compound, symmetry, system, theory, p-orbital spin population in the atom's PAW sphere [electrons]
alpha-aluminium oxide, No. 167, "complex of substitutional F on the O site and substitutional Hf on the Al site (F_{O}–Hf_{Al}), charge +1, spin 1/2, about C1 symmetry, nucleus: O with 4 Al at 1.83 to 2.01 Å, 3.48 Å from the atom with the most spin", HSE06, 0.006
wurtzite ZnO, P63mc, "Ag on Zn's site next to Mg on Zn's site, charge 0, spin 1/2, about C1 symmetry, nucleus: O with 3 Zn at 1.95 to 1.96 Å and 1 Ag at 2.23 Å, 2.23 Å from the atom with the most spin", HSE06, 0.115